{"formula": "bare copper(111)", "case": "hydridodimethylaluminium adsorbed on a full inhibitor layer of butanethiol (bound by BuSH → C4H9S* + ½ H2; 6.1 per nm²), less one molecule per cell,, A = 1.48 nm² per cell", "xc": "rev-vdW-DF2//r2SCAN+rVV10", "remark": "not checked against measurements", "molecular adsorption energy (negative if bound) [eV]": -1.29}